* LiBaBiI6 [P312]: LDA calculated band gap 2.4 eV
* Cu2HgSnS2Se2 [#42]: PBEsol formation energy -0.3 eV per atom
* Pd8Al, (001) slab, about 8 Å thick, with Ga for the outermost Al: HSE06 density of states within about 0.2 eV of the Fermi level 0.705 states/eV per atom
* Co2NiCu3Al6 [#1], Mg-for-Cu substitution (Mg(Cu)) (site 2 of 3), 1 in 9: PBEsol (remark: doubtful) net spin moment of the cell 0.521 μB
* BaBe2N2 [#140]: HSE06 calculated widest gap near the Fermi level 2.336 eV, calculated gap between filled and empty levels 2.336 eV
* Na4HgP2 [#166], (11-20) surface, 7.5 Å film: PBEsol surface energy 0.4 J/m²
* Rb2ZrBr6 [#87]: AM05 calculated widest gap near the Fermi level 2.734 eV, calculated gap between filled and empty levels 2.734 eV
* Hf2CrN3 [Immm]: PBEsol (remark: without LO-TO splitting) highest zone-center phonon frequency 634 cm⁻¹
* Y2SnC [#166], neutral interstitial H atom (H(i)), 28-atom cell, from the pure elements: PBEsol formation energy -0.4 eV
* Ti6MnP2 [#157], vanadium-for-Ti substitution (12-fold site), 1 in 18: HSE06 (remark: doubtful: the cells may differ in a second way, such as a distortion that only some of them made, so their differences needn't come from the stated change) substitution energy -0.4 eV
* RbSc5Te7Se [#8]: PBEsol volume 30 Å³ per atom
* ordered Sr0.5Ca0.5InAlTe0.5Se3.5 [#1]: HSE06 density 4.489 g/cm³, mean distance to the nearest neighbour 2.558 Å, lattice constant a 6.624 Å, lattice constant b 7.796 Å, lattice constant c 7.821 Å, mean distance from Te to its 2 nearest neighbours 2.693 Å
* MgTiTa [#129], (110) surface, 6.9 Å film: r2SCAN+SOC (remark: doubtful: it includes the strain energy of another functional's geometry) surface energy 1.8 J/m²
* Mn8Al7As [#139], close pair: r²SCAN shortest distance between the two As atoms 3.345 Å
* VB2F8 [C2/m]: r2SCAN+rVV10 largest spin moment on one atom 2.451 μB
* Cu2CoCrO4 [#12], N-for-O substitution (N(O)) (next to 3 Co and 1 Cu), 1 in 16: r²SCAN calculated gap between filled and empty levels 0.075 eV
* ordered InSe0.75S0.25 [#10], freestanding sheet, 2 layers: r2SCAN+rVV10 electron affinity 4.4 eV
* Ta4WC2N3 [P3m1], Nb substituting for Ta (site 2 of 4), 1 in 16: r²SCAN lattice constant a 2.953 Å, lattice constant c 14.37 Å, mean distance from the doped site to its 6 nearest neighbours 2.247 Å, change in volume per atom 0.042 %
* TiNbCN [#99], neutral Nb-site vacancy (V(Nb)) (next to 1 C and 5 N), 32-atom cell, from the pure elements: PET-OMat-S (machine-learned potential) formation energy 2.5 eV
* CaNi4Ga6 [P-6m2]: r2SCAN+rVV10 density of states within about 0.4 eV of the Fermi level 0.376 states/eV per atom
* Nb, substitutional Ru impurity (Ru(Nb)), 1 in 32: LDA (remark: doubtful: it includes the strain energy of another functional's geometry) substitution energy -0.9 eV
* Ca2Pd3Al4Ge [#115]: r²SCAN formation energy -0.7 eV per atom
* PbTiAlSnO6 [#6]: N12 formation energy -2.1 eV per atom
* RhPt2Zn4 [#139]: MS-B86bl density of states within about 0.4 eV of the Fermi level 0.281 states/eV per atom